ScSe [Cmcm, no. 63] / r2SCAN+rVV10 / V<sub>zz</sub>(Sc) 2.44 ×10²¹ V/m² / η<sub>Q</sub>(Sc) 0.02 / magnitude of e²qQ/h at the Sc site 13.0 MHz / highest nuclear quadrupole resonance frequency of scandium 2.78 MHz / V<sub>zz</sub>(Se) 4.48 ×10²¹ V/m² / η<sub>Q</sub>(Se) 0.27
La<sub>2</sub>InGa<sub>4</sub>Al<sub>3</sub> [P-4m2, no. 115] / DFT-r2SCAN / V<sub>zz</sub>(La) 2.60 ×10²¹ V/m² / η<sub>Q</sub>(La) 0.22 / magnitude of e²qQ/h at the La site 12.9 MHz / highest nuclear quadrupole resonance frequency of lanthanum 2.76 MHz / V<sub>zz</sub>(In) -7.34 ×10²¹ V/m² / η<sub>Q</sub>(In) 0.00